[HSE06 hybrid DFT] monoclinic hafnium dioxide, titanium-zirconium pair (Ti_Hf–Zr_Hf), charge +1, spin 1/2, about C1 symmetry, nucleus: Ti with 7 O at 1.88 to 2.24 Å, part of the defect, 2.06 Å from the atom with the most spin: Voronoi spin population of the atom = -0.035 electrons, s-orbital spin population in the atom's PAW sphere = -0.002 electrons, p-orbital spin population in the atom's PAW sphere = -0.003 electrons, d-projected spin magnetization within the atom's PAW sphere = -0.035 electrons